Calculated properties

When monoclinic Br3 Hg1 Li1 (#12) is calculated with r2SCAN+D3(BJ), the shortest Li–neighbor distance in the first coordination shell is 2.594 Å and the longest Li bond length in the first coordination shell is 2.747 Å.